Calculated properties

Fe₅Co₂Pt (#160), (0001) plane strained biaxially by +1.5%
functional: r²SCAN
volume per atom: 12.4 A^3/atom

TiIr₂Ga (#139)
functional: GGA-PBEsol
Debye temperature (elastic): 381.7 K

BaLuLiTe3 (P21/m)
functional: PET-MAD-S 1.6+D3(BJ) (machine-learned potential)
G_Hill: 22.05 GPa
E_VRH: 54.83 GPa
Poisson's ratio (Hill): 0.243
longitudinal sound velocity vl (polycrystalline): 3.284 km/s
polycrystalline shear wave velocity: 1.913 km/s
Debye temperature (elastic): 198.5 K

TiMoTaC3 (P3m1), at 8 GPa
functional: HSE06
volume per atom: 10.1 A^3/atom

MgPt₄PdSb (#123), (001) plane strained biaxially by -1.5%
functional: rev-vdW-DF2
density of electronic states g(E) within roughly 0.2 eV on either side of the Fermi level: 0.364 states/eV per atom

Ti₄AuAl₃ (#123)
functional: SevenNet-l3i5 (machine-learned potential)
remark: without LO-TO splitting
ω_max(Γ): 325 cm^-1

VNi₃Se₄ (#111)
functional: WC
calculated electronic band gap: 0.00 eV

Hg₂Zn₂SeTe₃ (#156), lattice parameters set to Pb₂Zn₂SeTe₃ values
functional: HSE06
calculated electronic band gap: 0.00 eV

NbW₇ (#123), 16 GPa
functional: PBEsol+DMFT
maximum dynamically screened moment of a d shell in the paramagnetic state: 0.000 Bohr magnetons
instantaneous d-shell moment (maximum over sites): 1.689 Bohr magnetons
quasi-particle mass in units of the bare band mass: 1.009

CTe14 (R-3m)
functional: r²SCAN-L
average electron effective mass: 0.27 m0

Ti₂NbCu₆Al₃ (#123)
functional: PBEsol+DMFT
maximum dynamically screened moment of a d shell in the paramagnetic state: 0.452 Bohr magnetons
instantaneous d-shell moment (maximum over sites): 1.762 Bohr magnetons
quasi-particle mass in units of the bare band mass: 1.335

ReO3-type tungstia, 10 GPa
functional: HSE06
calculated electronic band gap: 1.77 eV
expt.: WO3 (P21/c) at ambient pressure: band gap = 2.75 eV

Bi₂InS₄I (#12), (001) plane strained biaxially by -3%
functional: r²SCAN
volume per atom: 26.8 A^3/atom

WFe₂Ni (#123), (001) plane strained biaxially by +1.6%
functional: GGA-PBEsol
density of electronic states g(E) within roughly 0.2 eV on either side of the Fermi level: 0.959 states/eV per atom
Fermi velocity averaged over the Fermi surface: 2.330 10⁵ m/s
degree of spin polarisation around EF: -27.47 %
largest local spin magnetic moment μ_spin: 0.957 Bohr magnetons
mL (most magnetic element): 0.033 Bohr magnetons
strain energy Es: 5.820 meV atom⁻¹

HfTiZr₂O₂ (#1)
functional: MACE-MPA-0 (machine-learned potential)
G_Hill: 73.08 GPa
E_VRH: 193.0 GPa
highest phonon frequency at q = 0 for the cell used in the calculation: 387.8 cm^-1
total energy minus that of the Pm configuration in which 46% of pairs are unlike: 2.557 meV atom⁻¹
Poisson's ratio (Hill): 0.321
longitudinal sound velocity vl (polycrystalline): 5.835 km/s

TaNbSe (#107)
functional: r²SCAN+D3(BJ)
formation energy per atom: -0.60 eV atom⁻¹